DFT results

According to r2SCAN shifted to the HSE06 gap, RbPbBiO3 (P21/m) has a RI (long-wavelength limit) of 2.16, an optical dielectric constant of 4.68, a refractive index at 589 nm of 2.27, a static electronic birefringence of 0.138, a birefringence at a wavelength of 589 nm of 0.136 and a direct-transition absorption onset at α = 1 × 10⁴ cm⁻¹ of 3.13 eV.
According to r2SCAN+rVV10 shifted to the HSE06 gap, KAg2AsCl6 (R3) has a RI (long-wavelength limit) of 1.99, an optical dielectric constant of 3.95, a refractive index at 589 nm of 2.06, a static electronic birefringence of 0.031, a birefringence at a wavelength of 589 nm of 0.039 and an Abbe number (νd) of 19.
At the r2SCAN shifted to the HSE06 gap level, YSc3Se6 (P21/m) shows a RI (long-wavelength limit) of 2.89, an optical dielectric constant of 8.36, a refractive index at 589 nm of 3.33, a static electronic birefringence of 0.109, a birefringence at a wavelength of 589 nm of 0.217 and a direct-transition absorption onset at α = 1 × 10⁴ cm⁻¹ of 1.71 eV.
According to r2SCAN+rVV10 shifted to the HSE06 gap, Mg2AtBr3 (P-3m1) has a RI (long-wavelength limit) of 1.94, an optical dielectric constant of 3.77, a refractive index at 589 nm of 1.99, a static electronic birefringence of 0.016, a birefringence at a wavelength of 589 nm of 0.018 and an Abbe number (νd) of 28.
At the r2SCAN+U shifted to the HSE06 gap level, Ag2ZnNiF6 (P-1) shows a RI (long-wavelength limit) of 1.65, an optical dielectric constant of 2.72, a refractive index at 589 nm of 1.67, a static electronic birefringence of 0.001, a birefringence at a wavelength of 589 nm of 0.001 and an Abbe number (νd) of 53.
At the r2SCAN shifted to the HSE06 gap with spin–orbit coupling level, Li2TlYBr6 (R3) shows a RI (long-wavelength limit) of 1.93, an optical dielectric constant of 3.73, a refractive index at 589 nm of 1.99, a static electronic birefringence of 0.029, a birefringence at a wavelength of 589 nm of 0.032 and an Abbe number (νd) of 23.
According to r2SCAN+U shifted to the HSE06 gap, Sr2CoZrO6 (Fm-3m) has a RI (long-wavelength limit) of 2.35, an optical dielectric constant of 5.52, a refractive index at 589 nm of 2.54, a direct-transition absorption onset at α = 1 × 10⁴ cm⁻¹ of 2.79 eV, a theoretical optical absorption onset relative to Eg of 0.43 eV and a direct-transition absorption onset at α = 10 × 10⁴ cm⁻¹ of 3.09 eV.
At the r2SCAN+U shifted to the HSE06 gap level, Mg2MnSbO6 (P1) shows a RI (long-wavelength limit) of 1.95, an optical dielectric constant of 3.82, a refractive index at 589 nm of 2.01, a static electronic birefringence of 0.142, a birefringence at a wavelength of 589 nm of 0.175 and an Abbe number (νd) of 19.
According to r2SCAN shifted to the HSE06 gap, MnCr2GeS6 (R3) has a RI (long-wavelength limit) of 3.29, an optical dielectric constant of 10.8, a refractive index at 589 nm of 3.24, a static electronic birefringence of 0.057, a birefringence at a wavelength of 589 nm of 0.211 and a direct-transition absorption onset at α = 1 × 10⁴ cm⁻¹ of 1.63 eV.
According to r2SCAN shifted to the HSE06 gap, NaSnVO5 (C2/c) has a RI (long-wavelength limit) of 1.93, an optical dielectric constant of 3.73, a refractive index at 589 nm of 1.98, a static electronic birefringence of 0.076, a birefringence at a wavelength of 589 nm of 0.085 and an Abbe number (νd) of 25.
At the r2SCAN+rVV10 shifted to the HSE06 gap level, BaMgS2 (Cmcm) shows a RI (long-wavelength limit) of 2.10, an optical dielectric constant of 4.41, a refractive index at 589 nm of 2.17, a static electronic birefringence of 0.038, a birefringence at a wavelength of 589 nm of 0.040 and an Abbe number (νd) of 21.
At the r2SCAN+rVV10 shifted to the HSE06 gap level, Cs3GaP2 (P21/c) shows a RI (long-wavelength limit) of 2.39, an optical dielectric constant of 5.71, a refractive index at 589 nm of 2.80, a static electronic birefringence of 0.375, a birefringence at a wavelength of 589 nm of 0.669 and a direct-transition absorption onset at α = 1 × 10⁴ cm⁻¹ of 1.94 eV.
At the r2SCAN+rVV10 shifted to the HSE06 gap level, SrMg2BiSb (P3m1) shows a RI (long-wavelength limit) of 3.11, an optical dielectric constant of 9.65, a refractive index at 589 nm of 3.89, a static electronic birefringence of 0.030, a birefringence at a wavelength of 589 nm of 0.060 and a direct-transition absorption onset at α = 1 × 10⁴ cm⁻¹ of 1.70 eV.
According to r2SCAN shifted to the HSE06 gap, RbIrO4 (C2/c) has a RI (long-wavelength limit) of 2.15, an optical dielectric constant of 4.62, a refractive index at 589 nm of 2.30, a static electronic birefringence of 0.433, a birefringence at a wavelength of 589 nm of 0.505 and a direct-transition absorption onset at α = 1 × 10⁴ cm⁻¹ of 2.02 eV.
At the r2SCAN+U shifted to the HSE06 gap level, Cs2TlV3F12 (P-1) shows a RI (long-wavelength limit) of 1.58, an optical dielectric constant of 2.48, a refractive index at 589 nm of 1.60, a static electronic birefringence of 0.048, a birefringence at a wavelength of 589 nm of 0.046 and an Abbe number (νd) of 31.
According to r2SCAN+rVV10 shifted to the HSE06 gap, C12H14CoF2N2O8 (C2/m) has a RI (long-wavelength limit) of 1.67, an optical dielectric constant of 2.79, a refractive index at 589 nm of 1.70, a static electronic birefringence of 0.290, a birefringence at a wavelength of 589 nm of 0.318 and an Abbe number (νd) of 34.
According to r2SCAN shifted to the HSE06 gap, UTeO6 (P21/c) has a RI (long-wavelength limit) of 2.09, an optical dielectric constant of 4.39, a refractive index at 589 nm of 2.18, a static electronic birefringence of 0.004, a birefringence at a wavelength of 589 nm of 0.005 and an Abbe number (νd) of 17.
According to r2SCAN shifted to the HSE06 gap, CePu4O10 (I4/mmm) has a RI (long-wavelength limit) of 2.33, an optical dielectric constant of 5.45, a refractive index at 589 nm of 2.45, a static electronic birefringence of 0.050, a birefringence at a wavelength of 589 nm of 0.065 and an Abbe number (νd) of 12.
According to r2SCAN+rVV10 shifted to the HSE06 gap, Na2TmYTe4 (P2/m) has a RI (long-wavelength limit) of 2.60, an optical dielectric constant of 6.77, a refractive index at 589 nm of 2.91, a static electronic birefringence of 0.166, a birefringence at a wavelength of 589 nm of 0.297 and a direct-transition absorption onset at α = 1 × 10⁴ cm⁻¹ of 2.90 eV.
At the r2SCAN+rVV10 shifted to the HSE06 gap level, C14H12CdN4OS2 (C2/c) shows a RI (long-wavelength limit) of 1.85, an optical dielectric constant of 3.43, a refractive index at 589 nm of 1.91, a static electronic birefringence of 0.276, a birefringence at a wavelength of 589 nm of 0.314 and an Abbe number (νd) of 21.
According to r2SCAN+U shifted to the HSE06 gap, Mn2O(PO4) (Pnma) has a RI (long-wavelength limit) of 1.92, an optical dielectric constant of 3.69, a refractive index at 589 nm of 2.07, a static electronic birefringence of 0.202, a birefringence at a wavelength of 589 nm of 0.297 and a direct-transition absorption onset at α = 1 × 10⁴ cm⁻¹ of 2.55 eV.
At the r2SCAN+rVV10 shifted to the HSE06 gap level, SrMgSn2Se4 (P2/m) shows a RI (long-wavelength limit) of 3.17, an optical dielectric constant of 10.0, a refractive index at 589 nm of 3.68, a static electronic birefringence of 0.058, a birefringence at a wavelength of 589 nm of 0.227 and a direct-transition absorption onset at α = 1 × 10⁴ cm⁻¹ of 1.45 eV.
According to r2SCAN+rVV10 shifted to the HSE06 gap, CdHClF2 (P21/m) has a RI (long-wavelength limit) of 1.79, an optical dielectric constant of 3.20, a refractive index at 589 nm of 1.82, a static electronic birefringence of 0.076, a birefringence at a wavelength of 589 nm of 0.085 and an Abbe number (νd) of 38.
According to r2SCAN+rVV10 shifted to the HSE06 gap, CsBr3 (Pnma) has a RI (long-wavelength limit) of 2.03, an optical dielectric constant of 4.14, a refractive index at 589 nm of 2.18, a static electronic birefringence of 0.602, a birefringence at a wavelength of 589 nm of 0.785 and an Abbe number (νd) of 8.8.